Calculated properties

compound & symmetry & theory & remark & formation energy [eV atom⁻¹] \\
\hline
Hg2CaGe & Fm-3m, no. 225 & SCAN & doubtful: it includes the strain energy of another functional's geometry & -0.33 \\
Lu4SeS3 & Cmmm, no. 65 & PET-OMAD-S (machine-learned potential) & - & -1.73 \\
CoPdNiSi6 & P3m1 & SCAN & doubtful: it includes the strain energy of another functional's geometry & -0.35 \\
BaMg2LaCu & P4/mmm & SevenNet-l3i5 (machine-learned potential) & - & 0.08 \\
AtBr2Cl & Cmc21, no. 36 & r2SCAN+D4 & - & -0.49 \\
HfTiNbPb & P4mm, no. 99 & PET-MAD-S 1.6 (machine-learned potential) & - & -0.09 \\
NaLiRaSnS4 & I-4, no. 82 & PET-MAD-S 1.6 (machine-learned potential) & - & -1.41 \\
TaNiGa & Cmcm, no. 63 & rSCAN & doubtful: it includes the strain energy of another functional's geometry & -0.31 \\